Simulation summary

BeTe (beryllium telluride) (F4̄3m) by PBEsol on HSE06 bands with spin–orbit coupling → isotropically averaged electron mobility μe at 300 K 447.8 cm2/V·s, μh (300 K, directional average) 611.7 cm2/V·s; vs observed: hole mobility = 20 cm²/(V s) (zincblende, 298 K)
cubic BAs (F-43m), +2.4% biaxial strain in the (001) plane by LDA → electron effective mass 0.31 m0